Calculations on Sc2InAl2N5 [R-3m] with DFT (PBEsol) yield an atomic volume of 10.3 A^3/atom.
With SCAN, we obtain for lead hafnium titanium oxide (Pb3HfTi2O9) [Cmmm, #65] (remark: doubtful) a CBM effective mass of 0.76 m_0.
Calculations on strontium iodide (SrI2) [Fm-3m, #225] (+1.5% equibiaxial strain in (001)) with SevenNet-0 (machine-learned potential) yield a strain energy per atom of 2.753 meV/atom and a mean in-plane stress σ_∥ (positive = tensile) of 0.655 GPa.
Calculations on La2CoTiO6 [P4/mmm] with RPBE yield a density of states within about 0.2 eV of the Fermi energy of 0.152 states/eV per atom and an electron spin polarization in an energy window around E_F of 11.00 %.
Calculations on BaCeNCl3 [Ima2] (+2.4% biaxial strain in the (001) plane) with DFT (PBE) yield a lattice parameter along the a axis of 6.372 Å, a unit-cell edge length b of 7.001 Å, a c lattice constant of 14.93 Å, a ρ of 3.966 g/cm3, a mean nearest-neighbor separation of 2.691 Å and a shortest N–neighbor distance in the first coordination shell of 2.100 Å.
Calculations on a two-dimensional crystal of indium sulfide (InS) (uniaxial ε = +3% along the shortest lattice translation) with PET-OMAD-S (machine-learned potential) yield a lowest q = 0 optical phonon frequency ν_opt (minus sign if imaginary) of 34.64 cm-1.
Calculations on Bi4SeS [P-3m1, #164] with r²SCAN+D3(BJ) yield an atomic volume of 30.0 A^3/atom.
Calculations on SiGe3O8 [C2, #5] (uniaxial [010] strain of +1%) with GLLB-SC yield a CBM effective mass of 0.56 m_0.